a-InGaZnO$_4$ obtained at a quenching rate of 270 K ps⁻¹, O atom (bonded to 2 In and 1 Ga; 3.87 Å from the defect) at an O vacancy holding one H (charge -1; as H on metal; the missing O was bonded to 2 In, 1 Ga and 1 Zn; nearest metals In at 1.9 Å, Ga at 1.9 Å, Zn at 2.0 Å, In at 2.7 Å and Ga at 3.6 Å)
functional: LAK on r2SCAN geometries
remark: such values missed their lab check; a learned potential made the glass; it may ionize in a larger cell; metals trap two of the electrons, and in HSE06 such forms are almost never as stable as charge +1
quadrupole coupling C_Q of ¹⁷O: 3.77 MHz

amorphous SiO$_2$ with 4.1 OH/nm², reaction O-H* + HfCl4 → O-HfCl3* + HCl at a full inhibitor layer of butyltrihydroxysilane (bound by Si(nBu)(OH)3 + H* → SiC4H11O2* + H2O; 2.8 per nm²), less one molecule per cell,, 1.45 nm² cell
functional: r2SCAN+rVV10
remark: one patch of a glass that a learned potential made; the slab has a lower form
Bader charge of the reacting O atom at the transition state: -1.50 e
Bader charge of the reacting H atom at the transition state: 0.46 e
Bader charge of the reacting Hf atom at the transition state: 2.57 e
Bader charge of the reacting Cl atom at the transition state: -0.48 e

c-Si, Ru at an interstitial site ($\mathrm{Ru_{i}}$)
functional: r2SCAN with HSE06 band edges
remark: a lower state may be missing
highest stable charge: 1 e